First-principles data

## Cs3ReO4 (Imm2), Cr_Re, 1 in 4
DFT-r2SCAN results
total spin moment ms of the cell: 1 μB
highest spin moment of any atom: 0.809 μB

## Cs4RuO4 (C2/m), (010) surface, 9.9 Å film
DFT-PBEsol results
VBM depth below vacuum: 2.8 eV

## Gd3Pd3Cd2Sn (Amm2)
DFT-r2SCAN results
remark: doubtful: it includes the strain energy of another functional's geometry
alloy formation enthalpy from the P-62m parent compounds GdPdSn and GdPdCd: 7.563 meV per atom

## TaCuZn2 (P4mm), (110) slab, 4.0 Å film
HISS+SOC results
calculated VBM–CBM gap: 0.0 eV

## HfTa4Si3 (I4/mcm), (101) slab, 6.8 Å film
HISS results
electronic density of states near the Fermi level (within about 0.2 eV): 0.345 states/eV per atom

## Pd4AuCu, (110) film, about 12 Å thick, with Ag for the outermost Au
AM05 results
electronic density of states near the Fermi level (within about 0.2 eV): 1.305 states/eV per atom

## Y3C (Immm), (010) surface, 5.0 Å film
DFT-r2SCAN results
avg. NN distance rNN: 2.352 Å
z_max − z_min of the slab's atomic positions: 2.502 Å
minimum nearest-neighbour distance: 2.250 Å

## ScPt2 (Fddd), Ni_Pt (next to 6 Pt and 6 Sc), 1 in 16
DFT-r2SCAN results
a-axis lattice constant: 5.596 Å
cell parameter along the b axis: 5.597 Å
lattice parameter c: 24.78 Å
average bond length at the dopant site (12 nearest neighbors): 2.835 Å
relative change in mean atomic volume: -0.848 %